Calculated properties

| compound | case | theory | remark | work function (WF) of the surface with the adsorbed species [eV] |
|---|---|---|---|---|
| clean Ta(110) | adsorbed product of the step AlMe2* → AlMe* + Me* (earlier: AlMe3 monomer dissociates at its bond to Me), adsorbate coverage of 0.81 per nm² | r²SCAN on r²SCAN+rVV10 geometries | the product may have lower forms | 4.31 |
| clean Ru(0001) | intact adsorbed HfCp2Me2, adsorbate coverage of 0.99 per nm² | r²SCAN on r²SCAN+rVV10 geometries | partly dissociated, with a bond stretched by over 18% | 3.22 |
| clean Co(0001) | intact adsorbed Mo(C6H6)2, adsorbate coverage of 1.19 per nm² | r²SCAN on r²SCAN+rVV10 geometries | partly dissociated, with a bond stretched by over 18% | 3.10 |